Simulation summary

CoFe3Pt2 [P2/m, No. 10], biaxially strained by -1.2% in the (010) plane | r2SCAN | magnetic moment: 1.9 μ_B/atom
V2Cu3Ni3 [Pmmm] | PET-OMat-S (machine-learned potential) | B_0: 159 GPa
TiSn2Te6 [R-3], R-3 order with 33% unlike pairs | LDA | calculated energy gap: 0.0 eV
TaS2 [Fmm2] | LDA | density of states within about 0.2 eV of the Fermi energy: 0.784 states/eV per atom | Fermi-surface average of v_F: 2.617 10⁵ m/s